TiIrZnCu (F$\bar{4}$3m) by DFT (r2SCAN) → energy of formation -0.32 eV per atom
LaNiRuGe$_{2}$ (I$\bar{4}$m2) by MACE-MPA-0 (machine-learned potential) → energy of formation -0.66 eV per atom
Cs2SrZn2Se4 (C2/m) by PET-OMAD-S+D3(BJ) (machine-learned potential) → energy of formation -1.22 eV per atom
V$_{2}$CIn (P6$_{3}$/mmc) by LAK (remark: doubtful: it includes the strain energy of another functional's geometry) → energy of formation -0.37 eV per atom
Zr$_{2}$Te (P$\bar{3}$m1) by DFT (r2SCAN) → energy of formation -0.56 eV per atom
Ca2CoPtN (P4/mmm) by DFT (PBEsol) → energy of formation -0.69 eV per atom
YScZnAg (F$\bar{4}$3m) by DFT (PBEsol) → energy of formation -0.32 eV per atom
TaRuFe$_{4}$ (F$\bar{4}$3m) by TPSS (remark: doubtful: it includes the strain energy of another functional's geometry) → energy of formation -0.07 eV per atom
Mg2CdZnTe4 (Amm2) by DFT (PBEsol) → energy of formation -0.59 eV per atom
Sr2AuBiO6 (C2/m) by optB86b-vdW (remark: doubtful: it includes the strain energy of another functional's geometry) → energy of formation -1.79 eV per atom
Zr$_{2}$Mo$_{3}$Al (R$\bar{3}$m) by SevenNet-0 (machine-learned potential) → energy of formation -0.31 eV per atom
TiCu$_{2}$Ag (P4mm) by TM (remark: doubtful: it includes the strain energy of another functional's geometry) → energy of formation 0.05 eV per atom
ordered In$_{0.5}$Ga$_{0.5}$Bi (Pmm2) by DFT (PBEsol) → energy of formation 0.06 eV per atom
Cs$_{2}$NaNbSe$_{4}$ (I$\bar{4}$2m) by hybrid DFT (HSE06) → energy of formation -1.20 eV per atom
ScTiPt$_{2}$ (Pmma) by DFT (r2SCAN) (remark: doubtful: it includes the strain energy of another functional's geometry) → energy of formation -1.12 eV per atom
PdAuIn$_{4}$ (P4/mmm) by r²SCAN+rVV10 → energy of formation -0.39 eV per atom
Ag$_{2}$Au$_{3}$Zn (P4/mmm) by DFT (LDA) → energy of formation -0.13 eV per atom
SrAg2SnGe (Imm2) by DFT (PBEsol) → energy of formation -0.37 eV per atom
In$_{3}$Ga$_{4}$As$_{7}$ (R3m) by DFT (LDA) (remark: doubtful: it includes the strain energy of another functional's geometry) → energy of formation -0.23 eV per atom
Pb$_{2}$HgSTe$_{2}$ (Imm2) by DFT (r2SCAN) → energy of formation -0.33 eV per atom
Sc$_{2}$ZnAl$_{3}$ (R$\bar{3}$m) by AM05 → energy of formation -0.47 eV per atom
Cu$_{2}$InGaTe$_{4}$ (I$\bar{4}$2m) by hybrid DFT (HSE06) → energy of formation -0.42 eV per atom
Mg$_{4}$ZnGa (I422) by DFT (PBEsol) → energy of formation -0.09 eV per atom
ZnTiF$_{6}$ (Fm$\bar{3}$m) by DFT (r2SCAN) → energy of formation -3.28 eV per atom